Computed values

| Compound | Symmetry | System | Functional | Remark | Result |
|---|---|---|---|---|---|
| ordered HfTaS₂.₅Se₁.₅ | P3m1 | - | rev-vdW-DF2 | - | mean density of states in a window of roughly ±0.4 eV centred on EF 0.353 states/eV per atom |
| ZrMn2Zn3 | P4/mmm | - | r2SCAN-L | - | mean density of states in a window of roughly ±0.4 eV centred on EF 0.587 states/eV per atom; largest atomic spin magnetic moment 3.499 μB |
| Al₃Ti₉C₂N | P3̄m1 | -3.6% biaxial (101̄0) strain at constant perpendicular cell length | DFT (PBEsol) | - | mean density of states in a window of roughly ±0.4 eV centred on EF 0.675 states/eV per atom; E(ε) − E(0) 48.80 meV/atom; average in-plane normal stress (+ tensile, − compressive) -16.73 GPa |
| Nb₂SrO₅ | Cmmm | - | LDA+U | - | mean density of states in a window of roughly ±0.4 eV centred on EF 0.217 states/eV per atom |
| niobium diselenide (NbSe₂) | C2/m | - | r2SCAN+D3(BJ) | doubtful: the cell's symmetry or starting geometry may have kept it from a lower structure | mean density of states in a window of roughly ±0.4 eV centred on EF 0.529 states/eV per atom |
| Ni₄PtCoPd₆ | Amm2 | - | DFT (PBEsol) | - | mean density of states in a window of roughly ±0.4 eV centred on EF 1.431 states/eV per atom; near-EF spin polarization -53.57 %; largest atomic spin magnetic moment 2.045 μB |
| HgCuAgGeSe₄ | Ama2 | +2.4% uniaxial strain parallel to [100] | OFR2 | - | mean density of states in a window of roughly ±0.4 eV centred on EF 0.441 states/eV per atom |
| ordered NbSi₂.₅Ge₁.₅C₂ | R3m | pressure: 1 GPa | DFT (PBEsol) | - | mean density of states in a window of roughly ±0.4 eV centred on EF 0.422 states/eV per atom |
| Sn₅Se₇ | P3̄m1 | - | r2SCAN+rVV10 | - | mean density of states in a window of roughly ±0.4 eV centred on EF 0.411 states/eV per atom |
| Ni₂MgO₄ | Cmcm | - | DFT (r2SCAN) | - | mean density of states in a window of roughly ±0.4 eV centred on EF 0.220 states/eV per atom; near-EF spin polarization 97.31 %; largest atomic spin magnetic moment 0.944 μB |
| In₂Sr₄C | I4₁/amd | - | MS-PBEl | - | mean density of states in a window of roughly ±0.4 eV centred on EF 0.895 states/eV per atom |
| MnIn₃Cd₂S₈ | R3̄m | - | DFT (PBEsol) | - | mean density of states in a window of roughly ±0.4 eV centred on EF 0.197 states/eV per atom; near-EF spin polarization 42.48 %; largest atomic spin magnetic moment 3.547 μB |